Compound & Case & Theory & Remark & Segregation energy from the film's middle (negative if favorable) [eV per Sc] \\
\hline
freestanding HfO$_{2}$ membrane with (001) faces and 6 cation layers, derived from the polar oIII polymorph (Pca2_1) & polar direction c, 1×2 lateral cell, positive face capped with 2 OH⁻ and negative face with 2 H⁺, 2 Sc atoms on the Hf sublattice and 1 vacant O site per 52 Å² cell, dopants confined to the outermost cation layer of the positive-polarity face & one-shot HSE06 on r2SCAN+rVV10 orbitals and geometries & the same calculation in r2SCAN+rVV10 missed its lab check & 0.022 \\